DFT results

## one carbon atom introduced into the amorphous Ta50Si20N30 structure, averaged over cells
r2SCAN results
remark: not checked against measurements; a cell of the glass isn't fully settled; the settled glass's own saddles weren't calculated, which makes the barrier unsure; a most stable site has a host atom moved to another place, and a lower one may have been missed; a learned potential made the glass
zero-point correction to the activation energy of diffusion: -0.02 eV

## one oxygen atom introduced into the amorphous Ti38B25N37 structure, averaged over cells
r2SCAN results
remark: not checked against measurements; a cell of the glass isn't fully settled; the settled glass's own saddles weren't calculated, which makes the barrier unsure; a most stable site has a host atom moved to another place, and a lower one may have been missed; a site's energy may be too low, if the glass itself settled; a learned potential made the glass
zero-point correction to the activation energy of diffusion: -0.01 eV